Pd₂Pt₃Sn₂ (C2/m, no. 12) was studied in r²SCAN, where its electronic density of states N(EF) with SO coupling equals 0.43 per eV per atom.
Within r²SCAN, Ti₃Fe₈Ge (R3m, no. 160) is found to have a ⟨q_Bader⟩(Ti) of 1.30 e, a ⟨q_Bader⟩(Fe) of -0.43 e and a ⟨q_Bader⟩(Ge) of -0.50 e.
Within r2SCAN+rVV10, Rb2Np2S5 (Cmce) is found to have a calculated band gap in the semiconducting spin channel of 1.52 eV.
Within r²SCAN, Sc₄CuAl (Cm, no. 8) is found to have a shear modulus of 39.7 GPa, a modulus of elasticity of 100 GPa, a Poisson's ratio ν of 0.26, a D_calc of 3.55 g/cc, an incompressibility K of 69.2 GPa and a universal anisotropic index of 0.19.
V₅Mo₂Al (I4/mmm, no. 139) was studied in r²SCAN, where its V 3d PDOS per atom integrated over occupied states equals 3.9, its occupied V 3d band centre relative to EF equals -1.49 eV, its Mo 4d PDOS per atom integrated over occupied states equals 5.4, its occupied Mo 4d band centre relative to EF equals -2.21 eV, its Al 3p PDOS per atom integrated over occupied states equals 2.7 and its occupied Al 3p band centre relative to EF equals -2.70 eV.
Within r2SCAN+rVV10, the Mössbauer signal from 119Sn nuclei in CsSnSbSe₃ (P2₁/m, no. 11) is found to have a Sn isomer shift relative to CaSnO₃ or SnO₂ of 2.80 mm/s, a nuclear quadrupole splitting of Sn of 0.91 mm/s, a tin electric field gradient (Vzz) of -10.9 ×10²¹ V/m² and a Sn-site field-gradient asymmetry parameter of 0.07.
MgBe₂F₆ (C2/c, no. 15) was studied in r²SCAN, where its density-of-states mass of conduction electrons equals 0.62 m0, its 300 K effective density of conduction-band states NC equals 1.2e+19 cm⁻³, its gap to the next-higher conduction band equals 3.32 eV, its hole effective mass equals 13 m0, its hole density-of-states effective mass equals 15 m0 and its Nv at 300 K equals 1.4e+21 cm⁻³.
Within r²SCAN, Y₃Mg₄ (I4/mmm, no. 139) is found to have a reflectivity (450 nm) of 54 %, a reflectivity (550 nm) of 57 %, a reflectivity (633 nm) of 60 % and a reflectivity (650 nm) of 60 %.
Within r²SCAN, Au4InSb (P2/c) is found to have an imaginary part of the dielectric constant due to interband transitions at 3 eV of 8.8 and an imaginary part of the dielectric constant due to interband transitions at 5 eV of 4.9.
La₃Al₄ (Immm, no. 71) was studied in r²SCAN, where its La 5d partial density of states at the Fermi level per eV per La atom equals 0.91, its La 4f partial density of states at the Fermi level per eV per La atom equals 0.049 and its Al 3p partial density of states at the Fermi level per eV per Al atom equals 0.27.
Within r²SCAN, Hf2IrSi2 (P4/mbm) is found to have a V/N of 16 Å3/atom.
BaTiF₆ (barium hexafluorotitanate) (Fm3̄m, no. 225) was studied in r²SCAN, where its density-of-states mass of conduction electrons equals 26 m0, its 300 K effective density of conduction-band states NC equals 3.3e+21 cm⁻³, its gap to the next-higher conduction band equals 0.00 eV, its hole effective mass equals 14 m0, its hole density-of-states effective mass equals 37 m0 and its Nv at 300 K equals 5.7e+21 cm⁻³.
Ba2Bi2O7 (Imma) was studied in r2SCAN + spin-orbit coupling, where its spin-orbit-induced spin splitting in the valence band equals 0.00 meV, its VB spin-splitting coefficient α equals 0.00 eV Å, its conduction-band spin splitting equals 0.00 meV and its conduction-band spin-splitting coefficient α equals 0.00 eV Å.
Within r²SCAN, YAg₂Zn₃ (P6/mmm, no. 191) is found to have a real part of the dielectric constant at a wavelength of 633 nm of -8.6 and an imaginary part of the dielectric function at 633 nm of 10.
LaAg₂Sb₂ (Cmcm, no. 63) was studied in r2SCAN+rVV10, where its color coordinate L* equals 74, its colour parameter a* equals 2, its b* equals -1 and its CIE 1976 a,b chroma equals 3.
SrCa₂Pd₇Pt₂ (R3̄m, no. 166) was studied in r²SCAN, where its hyperbolic spectral bandwidth Δ(ħω) equals 0.00 eV and its absorptive part ε2 of the interband dielectric function averaged from 800 to 2500 nm equals 41.
Within r²SCAN, BaMgZnV₂O₈ (Iba2, no. 45) is found to have an elastic stiffness constant C44 of 51.6 GPa, an elastic stiffness constant C55 of 59.2 GPa and an elastic stiffness constant C66 of 58.9 GPa.
Within r²SCAN, anti-CdI2-type dititanium oxide is found to have a shear modulus of 121 GPa, a modulus of elasticity of 301 GPa, a Poisson's ratio ν of 0.25, a D_calc of 5.11 g/cc, an incompressibility K of 198 GPa and a universal anisotropic index of 0.49. In the lab, it shows a density of 5 g/cm³ (hexagonal, X-ray density).
Within r2SCAN+rVV10, RbTmZnTe₃ (Cmcm, no. 63) (remark: 4f levels left out) is found to have a calculated bandgap of 1.7 eV.
Within r2SCAN+U, PbFeZr(PO₄)₃ (R3c, no. 161) is found to have a maximum spin moment within an atomic sphere of 4.03 μB, a mean spin splitting ⟨ΔEs⟩ of the filled bands (topmost 1 eV) of 0.009 eV, a mean spin splitting ⟨ΔEs⟩ of the empty bands (lowest 1 eV) of 0.00 eV and an altermagnetic stabilisation energy, min E_other − min EAM of 6.1 meV per magnetic atom.
Cs2AgZn(SCN)5 (Pmn21) was studied in r²SCAN, where its C–N nearest-neighbor distance equals 1.17 Å, its C–S nearest-neighbor distance equals 1.61 Å, its Zn–N nearest-neighbor distance equals 1.94 Å, its Ag–S nearest-neighbor distance equals 2.57 Å and its Cs–N nearest-neighbor distance equals 3.06 Å.
Within r²SCAN, AgZn₄Ga (F4̄3m, no. 216) is found to have an Ag 4d PDOS per atom integrated over occupied states of 9.8, an occupied Ag 4d band centre relative to EF of -5.16 eV, a Zn 3d PDOS per atom integrated over occupied states of 10, an occupied Zn 3d band centre relative to EF of -8.12 eV, a Ga 4s PDOS per atom integrated over occupied states of 1.7 and an occupied Ga 4s band centre relative to EF of -5.90 eV.
Within r²SCAN, Y6As3P2Te (C2/m) is found to have a V/N of 25 Å3/atom.
Ca3TaAs3O (Pnma) was studied in r²SCAN, where its E_form equals -1.7 eV/atom.
Within r²SCAN, Mg₃Ag₆Zn (P2₁/m, no. 11) is found to have a ⟨q_Bader⟩(Mg) of 1.56 e, a ⟨q_Bader⟩(Ag) of -0.81 e and a ⟨q_Bader⟩(Zn) of 0.19 e.
VPt6In (P4/mmm) was studied in r²SCAN, where its Drude plasma frequency equals 3.39 eV, its rms band velocity at the Fermi level equals 3.26 ×10⁵ m/s, its ρ0λ product equals 15.4 ×10⁻¹⁶ Ω m², its smallest intraband plasma frequency equals 2.43 eV, its ħω_p (max) equals 3.78 eV and its ρλ product along the best axis equals 12.6 ×10⁻¹⁶ Ω m².
CrNi₅Ir₆ (C2/m, no. 12) was studied in r²SCAN, where its saturation magnetisation μ_0M_s equals 0.043 T and its spin polarization P at the Fermi energy equals -15 %.
Sr₂ZnH₆ (P3̄m1, no. 164) was studied in r²SCAN, where its Zn 3d PDOS per atom integrated over occupied states equals 10, its occupied Zn 3d band center relative to the valence band maximum equals -6.79 eV, its H 1s PDOS per atom integrated over occupied states equals 1.6 and its occupied H 1s band center relative to the valence band maximum equals -3.34 eV.
Within r²SCAN, NaLi₆SbO₆ (R3̄m, no. 166) is found to have an effective mass of electrons of 0.50 m0.
Within r²SCAN, La₄PdO₇ (C2/m, no. 12) is found to have an elastic stiffness constant C46 of -20.2 GPa.
La₃PdC (C2/m, no. 12) was studied in r²SCAN, where its reflectivity (450 nm) equals 46 %, its reflectivity (550 nm) equals 49 %, its reflectivity (633 nm) equals 51 % and its reflectivity (650 nm) equals 51 %.
Within r2SCAN+rVV10, Ba₂MnScTe₅ (Cmc2₁, no. 36) is found to have a manganese electric field gradient (Vzz) of -0.91 ×10²¹ V/m², a Mn-site field-gradient asymmetry parameter of 0.84, a Mn quadrupolar coupling magnitude of 7.24 MHz, a highest nuclear quadrupole resonance frequency of manganese of 1.97 MHz, a scandium electric field gradient (Vzz) of -1.11 ×10²¹ V/m² and a Sc-site field-gradient asymmetry parameter of 0.91.